| formula | space group | functional | result |
|---|---|---|---|
| Al2AgLaSi | I4mm | r2SCAN | reflectivity (450 nm) 57 %; reflectivity (550 nm) 52 %; reflectivity (633 nm) 55 %; reflectivity (650 nm) 56 % |
| Al8Rh2Sr | Pbam | r2SCAN | plasma energy 2.74 eV; Fermi-surface rms average of vF 6.06 ×10⁵ m/s; product of resistivity and mean free path 41.2 ×10⁻¹⁶ Ω m²; plasma frequency along the direction where it is lowest 1.29 eV; maximum plasma frequency 4.27 eV; figure of merit ρλ along the optimal transport axis 17.7 ×10⁻¹⁶ Ω m² |